First-principles data

vdW-DF2 predicts that TiIr3O8 in P2/m (+3% uniaxial strain parallel to [001]) has a mean atomic volume of 11.6 Å^3/atom. PBEsol+D3 predicts that H12CuSnN2O6 in P-1 has a magnetization M of 0.05 Bohr magnetons per atom. DFT (PBEsol) gives FeCo2Pt in P2/m (+2.25% shear, axes [010] and [100]) a density of states within about 0.2 eV of the Fermi energy of 0.913 states/eV per atom, a mean Fermi speed of 2.967 10⁵ m/s, a DOS spin polarization near EF of -59.69 %, a highest spin magnetic moment among all atomic sites of 2.660 μB, a total energy per atom referenced to zero strain of 2.421 meV/atom and a shear stress of 2.859 GPa. DFT (r2SCAN) gives Sr3FeO4F in I4/mcm a magnetization M of 0.00 Bohr magnetons per atom.